Simulation summary

Formula & Space group & Functional & Result \\
\hline
Ca₂MgPd₄Ge₃ & P4̄m2, tetragonal & r²SCAN & resistivity times mean free path along worst axis 21.5 ×10⁻¹⁶ Ω m² \\
V₂CrCo & P4/mmm, tetragonal & r²SCAN & resistivity times mean free path along worst axis 10.6 ×10⁻¹⁶ Ω m²; spin polarisation of current 24 % \\
Ba3PtAg2 & P2/m & r²SCAN & resistivity times mean free path along worst axis 42.2 ×10⁻¹⁶ Ω m² \\
La₂InSn & Imma, orthorhombic & r²SCAN & resistivity times mean free path along worst axis 27.6 ×10⁻¹⁶ Ω m² \\
Rh₆GeB₃ & P2₁/m, monoclinic & r²SCAN & resistivity times mean free path along worst axis 29.0 ×10⁻¹⁶ Ω m² \\
Nb2Zn3Al3 & Pmmm & r²SCAN & resistivity times mean free path along worst axis 17.6 ×10⁻¹⁶ Ω m² \\
K2BaYF8 & I-4m2 & r²SCAN & resistivity times mean free path along worst axis 207 ×10⁻¹⁶ Ω m²; spin polarisation of current -100 % \\
BaAu4Ga4 & P42/nmc & r²SCAN & resistivity times mean free path along worst axis 22.6 ×10⁻¹⁶ Ω m² \\
LaIrSn5 & P4/mmm & r²SCAN & resistivity times mean free path along worst axis 21.0 ×10⁻¹⁶ Ω m² \\
La₄MgIn₃ & I4/mmm, tetragonal & r²SCAN & resistivity times mean free path along worst axis 29.0 ×10⁻¹⁶ Ω m² \\
BaAg₂GaS₄ & I222, orthorhombic & r²SCAN & resistivity times mean free path along worst axis 48.8 ×10⁻¹⁶ Ω m² \\
Sr₂Ir₃ZnGa₄ & P4̄m2, tetragonal & r²SCAN & resistivity times mean free path along worst axis 27.3 ×10⁻¹⁶ Ω m² \\
Y₂MgZrO & P4/mmm, tetragonal & r²SCAN & resistivity times mean free path along worst axis 15.5 ×10⁻¹⁶ Ω m² \\
Hf₂MnCo₅B₂ & P4/mbm, tetragonal & r²SCAN & resistivity times mean free path along worst axis 40.2 ×10⁻¹⁶ Ω m²; spin polarisation of current 46 % \\
Zr₄NbZn₃ & P4/mmm, tetragonal & r²SCAN & resistivity times mean free path along worst axis 30.8 ×10⁻¹⁶ Ω m² \\
SrPtGe & P6̄m2, hexagonal & r²SCAN & resistivity times mean free path along worst axis 22.0 ×10⁻¹⁶ Ω m² \\
TiNiH₃ & Cmcm, orthorhombic & r²SCAN & resistivity times mean free path along worst axis 14.7 ×10⁻¹⁶ Ω m² \\
Ti₅Rh₆Zn & Immm, orthorhombic & r²SCAN & resistivity times mean free path along worst axis 26.6 ×10⁻¹⁶ Ω m² \\
NiIrSe₄ & P2/m, monoclinic & r²SCAN+rVV10 & resistivity times mean free path along worst axis 49.1 ×10⁻¹⁶ Ω m² \\
Mg₂HfRh₄Sn & P4/mmm, tetragonal & r²SCAN & resistivity times mean free path along worst axis 25.4 ×10⁻¹⁶ Ω m² \\
Pd3Ag3Au2 & Pmmm & r²SCAN & resistivity times mean free path along worst axis 13.0 ×10⁻¹⁶ Ω m² \\
Y6Ir2Ga & Immm & r²SCAN & resistivity times mean free path along worst axis 47.3 ×10⁻¹⁶ Ω m² \\
HfTi₂Ir & Immm, orthorhombic & r²SCAN & resistivity times mean free path along worst axis 29.3 ×10⁻¹⁶ Ω m² \\
YbGa₂Al₂ & I4/mmm, tetragonal & r²SCAN & resistivity times mean free path along worst axis 25.9 ×10⁻¹⁶ Ω m² \\
Ti₄AuSnC₂ & P6̄m2, hexagonal & r²SCAN & resistivity times mean free path along worst axis 29.8 ×10⁻¹⁶ Ω m² \\
MgAgZn & Imma, orthorhombic & r²SCAN & resistivity times mean free path along worst axis 15.6 ×10⁻¹⁶ Ω m² \\
Ca₂Rh₃IrAs₄ & P4̄m2, tetragonal & r²SCAN & resistivity times mean free path along worst axis 120 ×10⁻¹⁶ Ω m² \\
ZrTiCuIn & P4mm, tetragonal & r²SCAN & resistivity times mean free path along worst axis 64.6 ×10⁻¹⁶ Ω m² \\
Ca₄In₃Sn & P4/mmm, tetragonal & r²SCAN & resistivity times mean free path along worst axis 16.6 ×10⁻¹⁶ Ω m² \\
WCrSi4 & P4/mmm & r²SCAN & resistivity times mean free path along worst axis 86.3 ×10⁻¹⁶ Ω m² \\
YCuC & C2/m, monoclinic & r²SCAN & resistivity times mean free path along worst axis 24.0 ×10⁻¹⁶ Ω m² \\
La₂Au₃Zn & Fmmm, orthorhombic & r²SCAN & resistivity times mean free path along worst axis 16.8 ×10⁻¹⁶ Ω m² \\